Calculated properties

tetragonal AgAu [No. 141] by r2SCAN meta-GGA → worst-axis resistivity scaling figure of merit ρ0 × λ 10.4 ×10⁻¹⁶ Ω m²
hexagonal Ti2CTe [No. 194] by r2SCAN meta-GGA → worst-axis resistivity scaling figure of merit ρ0 × λ 26.1 ×10⁻¹⁶ Ω m²
tetragonal YMgPd4Ga2 [No. 123] by r2SCAN meta-GGA → worst-axis resistivity scaling figure of merit ρ0 × λ 10.9 ×10⁻¹⁶ Ω m²
tetragonal Ti4PdSi [No. 124] by r2SCAN meta-GGA → worst-axis resistivity scaling figure of merit ρ0 × λ 32.6 ×10⁻¹⁶ Ω m²